First-principles data

| compound | space group | case | method | remark | result |
|---|---|---|---|---|---|
| PdPtCoTe6 | P312 | - | MACE-MPA-0 (machine-learned potential) | - | C44 14.61 GPa; polycrystalline Poisson's ratio ν (Hill average) 0.320; longitudinal sound velocity v_l (polycrystalline) 3.021 km/s; shear sound speed (polycrystalline) 1.555 km/s; Debye temperature (elastic) 177.1 K |
| LuCu₂Al₃ | P6/mmm | - | PET-OMat-S (machine-learned potential) | - | C44 73.90 GPa; polycrystalline Poisson's ratio ν (Hill average) 0.222; longitudinal sound velocity v_l (polycrystalline) 5.369 km/s; shear sound speed (polycrystalline) 3.211 km/s; Debye temperature (elastic) 416.7 K |
| BiSb | R3m | - | GGA-PBEsol | - | C44 24.47 GPa; polycrystalline Poisson's ratio ν (Hill average) 0.268; longitudinal sound velocity v_l (polycrystalline) 2.919 km/s; shear sound speed (polycrystalline) 1.643 km/s; Debye temperature (elastic) 171.1 K |
| Ti₉Cd₃CN₂ | P3̄m1 | - | MACE-MPA-0 (machine-learned potential) | - | C44 64.84 GPa; polycrystalline Poisson's ratio ν (Hill average) 0.277; longitudinal sound velocity v_l (polycrystalline) 6.076 km/s; shear sound speed (polycrystalline) 3.374 km/s; Debye temperature (elastic) 455.7 K |
| Mg₃RuAu₂ | P4/mmm | - | PET-OMat-S (machine-learned potential) | - | C44 48.58 GPa; polycrystalline Poisson's ratio ν (Hill average) 0.332 |
| Fr₄MgP₂ | R3̄m | - | PET-MAD-S 1.6 (machine-learned potential) | - | C44 4.93 GPa; polycrystalline Poisson's ratio ν (Hill average) 0.353; longitudinal sound velocity v_l (polycrystalline) 2.096 km/s; shear sound speed (polycrystalline) 1.000 km/s; Debye temperature (elastic) 92.87 K |
| Cu₂SnP₂ | P3̄m1 | - | PET-MAD-S 1.6 (machine-learned potential) | - | C44 53.24 GPa; polycrystalline Poisson's ratio ν (Hill average) 0.313; longitudinal sound velocity v_l (polycrystalline) 4.804 km/s; shear sound speed (polycrystalline) 2.508 km/s; Debye temperature (elastic) 327.2 K |
| HgBe3S3Te | P3m1 | - | PET-MAD-S 1.6+D3(BJ) (machine-learned potential) | - | C44 28.96 GPa; polycrystalline Poisson's ratio ν (Hill average) 0.286; longitudinal sound velocity v_l (polycrystalline) 4.846 km/s; shear sound speed (polycrystalline) 2.654 km/s; Debye temperature (elastic) 331.9 K |
| Au2InGaTe4 | I-42m | on the lattice of Ag2InGaTe4 | GGA-PBEsol | - | C44 24.42 GPa; polycrystalline Poisson's ratio ν (Hill average) 0.349; longitudinal sound velocity v_l (polycrystalline) 3.161 km/s; shear sound speed (polycrystalline) 1.521 km/s; Debye temperature (elastic) 161.4 K |
| HfMoNb | P4/nmm | - | PET-OMAD-S (machine-learned potential) | - | C44 31.76 GPa; polycrystalline Poisson's ratio ν (Hill average) 0.368; longitudinal sound velocity v_l (polycrystalline) 4.075 km/s; shear sound speed (polycrystalline) 1.861 km/s; Debye temperature (elastic) 238.6 K |
| Dy₂CuGa | P4/mmm | - | SevenNet-l3i5 (machine-learned potential) | not the ground state | C44 14.64 GPa; polycrystalline Poisson's ratio ν (Hill average) 0.381; longitudinal sound velocity v_l (polycrystalline) 3.276 km/s; shear sound speed (polycrystalline) 1.437 km/s; Debye temperature (elastic) 173.0 K |
| Mg₂Hg₂ZnSe₅ | I4̄m2 | - | PET-MAD-S 1.6 (machine-learned potential) | - | C44 26.00 GPa; polycrystalline Poisson's ratio ν (Hill average) 0.336; longitudinal sound velocity v_l (polycrystalline) 3.617 km/s; shear sound speed (polycrystalline) 1.798 km/s; Debye temperature (elastic) 200.6 K |
| ScIr₂Cd | Fm3̄m | - | LDA | - | C44 117.6 GPa; polycrystalline Poisson's ratio ν (Hill average) 0.344; longitudinal sound velocity v_l (polycrystalline) 4.646 km/s; shear sound speed (polycrystalline) 2.266 km/s; Debye temperature (elastic) 302.1 K |
| MgZn₆Se₅Te₂ | R3m | - | PET-OMAD-S (machine-learned potential) | - | C44 19.48 GPa; polycrystalline Poisson's ratio ν (Hill average) 0.313; longitudinal sound velocity v_l (polycrystalline) 4.053 km/s; shear sound speed (polycrystalline) 2.113 km/s; Debye temperature (elastic) 242.3 K |
| ordered Cd₀.₅Hg₀.₅Se | P4̄m2 | - | PBEsol+D3(BJ) | - | C44 16.47 GPa; polycrystalline Poisson's ratio ν (Hill average) 0.415; longitudinal sound velocity v_l (polycrystalline) 3.353 km/s; shear sound speed (polycrystalline) 1.281 km/s; Debye temperature (elastic) 143.5 K |
| In3PAs2 | I-4m2 | - | GGA-PBEsol | - | C44 37.21 GPa; polycrystalline Poisson's ratio ν (Hill average) 0.295; empirically estimated Vickers hardness 4.217 GPa; longitudinal sound velocity v_l (polycrystalline) 4.248 km/s; shear sound speed (polycrystalline) 2.289 km/s; Debye temperature (elastic) 252.7 K |
| Cd₂SiTe₄ | I4̄2m | - | MACE-MPA-0 (machine-learned potential) | - | C44 15.67 GPa; polycrystalline Poisson's ratio ν (Hill average) 0.283; longitudinal sound velocity v_l (polycrystalline) 2.562 km/s; shear sound speed (polycrystalline) 1.410 km/s; Debye temperature (elastic) 141.7 K |
| TiMoTaC₃ | P3m1 | - | MACE-MPA-0 (machine-learned potential) | - | C44 223.0 GPa; polycrystalline Poisson's ratio ν (Hill average) 0.251; longitudinal sound velocity v_l (polycrystalline) 7.821 km/s; shear sound speed (polycrystalline) 4.511 km/s; Debye temperature (elastic) 679.0 K |
| Co2Pt7 | P-31m | - | MACE-MPA-0 (machine-learned potential) | - | C44 69.57 GPa; polycrystalline Poisson's ratio ν (Hill average) 0.358; longitudinal sound velocity v_l (polycrystalline) 4.418 km/s; shear sound speed (polycrystalline) 2.076 km/s; Debye temperature (elastic) 283.0 K |
| TiNi₂Ga | P4/mmm | - | PET-OMat-S (machine-learned potential) | - | C44 54.24 GPa; polycrystalline Poisson's ratio ν (Hill average) 0.386; longitudinal sound velocity v_l (polycrystalline) 5.166 km/s; shear sound speed (polycrystalline) 2.223 km/s; Debye temperature (elastic) 317.6 K |
| Ni2AgCuIn8 | P422 | - | PET-OMat-S (machine-learned potential) | - | C44 3.98 GPa; polycrystalline Poisson's ratio ν (Hill average) 0.428; longitudinal sound velocity v_l (polycrystalline) 3.023 km/s; shear sound speed (polycrystalline) 1.071 km/s; Debye temperature (elastic) 133.0 K |
| V₂Ni₂Au | P4/mbm | - | SevenNet-l3i5 (machine-learned potential) | - | C44 32.19 GPa; polycrystalline Poisson's ratio ν (Hill average) 0.418; longitudinal sound velocity v_l (polycrystalline) 4.575 km/s; shear sound speed (polycrystalline) 1.718 km/s; Debye temperature (elastic) 244.1 K |
| Mn3Fe2Ni | P3m1 | - | PET-OMat-S (machine-learned potential) | - | C44 74.67 GPa; polycrystalline Poisson's ratio ν (Hill average) 0.164; longitudinal sound velocity v_l (polycrystalline) 4.912 km/s; shear sound speed (polycrystalline) 3.115 km/s; Debye temperature (elastic) 459.6 K |
| Sc2Rh4SnGe | P4/nmm | - | PET-OMat-S (machine-learned potential) | - | C44 75.97 GPa; polycrystalline Poisson's ratio ν (Hill average) 0.312; longitudinal sound velocity v_l (polycrystalline) 5.272 km/s; shear sound speed (polycrystalline) 2.754 km/s; Debye temperature (elastic) 364.0 K |
| As₂SSe₂ | R3̄m | - | PET-OMat-S+D3(BJ) (machine-learned potential) | - | C44 14.72 GPa; polycrystalline Poisson's ratio ν (Hill average) 0.238 |
| Mg₅BeSSe₅ | R3 | - | PET-MAD-S 1.6 (machine-learned potential) | - | C44 18.11 GPa; polycrystalline Poisson's ratio ν (Hill average) 0.325; longitudinal sound velocity v_l (polycrystalline) 4.975 km/s; shear sound speed (polycrystalline) 2.532 km/s; Debye temperature (elastic) 292.6 K |
| Hg₂Be₂SeTe₃ | P3m1 | - | PET-OMat-S (machine-learned potential) | - | C44 19.98 GPa; polycrystalline Poisson's ratio ν (Hill average) 0.300; longitudinal sound velocity v_l (polycrystalline) 3.267 km/s; shear sound speed (polycrystalline) 1.745 km/s; Debye temperature (elastic) 191.2 K |
| MoCo₇ | P6̄m2 | - | GGA-PBEsol | - | C44 115.7 GPa; polycrystalline Poisson's ratio ν (Hill average) 0.287; longitudinal sound velocity v_l (polycrystalline) 6.633 km/s; shear sound speed (polycrystalline) 3.627 km/s; Debye temperature (elastic) 545.7 K |
| Au₂Si | Fm3̄m | - | r²SCAN | - | C44 31.45 GPa; polycrystalline Poisson's ratio ν (Hill average) 0.390; longitudinal sound velocity v_l (polycrystalline) 3.657 km/s; shear sound speed (polycrystalline) 1.553 km/s; Debye temperature (elastic) 199.9 K |
| Li₂ReCl₆ | P3̄1m | fixed Li₂ReBr₆ cell | rVV10 | - | C44 1.35 GPa; max. atomic spin moment m_s 2.043 μB; polycrystalline Poisson's ratio ν (Hill average) 0.124 |
| Sc₆FeSe₂ | P6̄2m | - | SevenNet-0 (machine-learned potential) | - | C44 30.67 GPa; polycrystalline Poisson's ratio ν (Hill average) 0.346; longitudinal sound velocity v_l (polycrystalline) 4.909 km/s; shear sound speed (polycrystalline) 2.384 km/s; Debye temperature (elastic) 295.1 K |
| RbSnBi | P6₃mc | - | LDA | - | C44 13.63 GPa; polycrystalline Poisson's ratio ν (Hill average) 0.272; longitudinal sound velocity v_l (polycrystalline) 2.589 km/s; shear sound speed (polycrystalline) 1.449 km/s; Debye temperature (elastic) 142.4 K |